First-principles data

Crystal  Symmetry  Theory  Strongest infrared line [cm-1]  Strongest infrared line's intensity [km/mol]  Total infrared intensity [km/mol]  Highest polar longitudinal frequency [cm-1]
hexagonal Gd2O2S  P-3m1  r2SCAN and HSE06  350  1839  3788  550
Pr4NS3Cl3  P6_3mc  r2SCAN  505  1659  6708  541